Calculated properties

ωB97M-V//ωB97X-D3(BJ) predicts that the gas-phase DEA reaction SbFBr + e⁻ → SbBr⁻ + F (remark: not checked against measurements) has a thermochemical threshold energy at 0 K of 2.69 eV.

B2GP-PLYP-D3(BJ)//ωB97X-D3(BJ) predicts that the gas-phase dissociative electron attachment e⁻ + SnCl2(NEt2) → SnCl(NEt2)⁻ + Cl (remark: not checked against measurements) has a thermochemical threshold energy at 0 K of 1.33 eV.

r²SCAN-D4//ωB97X-D3(BJ) predicts that the gas-phase ion-pair formation e⁻ + BMe2(NCO) → BMe(NCO)⁺ + CH3⁻ + e⁻ (remark: not checked against measurements) has a thermochemical threshold energy at 0 K of 10.53 eV.

B2GP-PLYP-D3(BJ)//ωB97X-D3(BJ) predicts that the gas-phase dissociative ionization e⁻ + AlMe(NCO) → AlMe⁺ + NCO + 2 e⁻ (remark: not checked against measurements) has a thermochemical threshold energy at 0 K of 11.59 eV.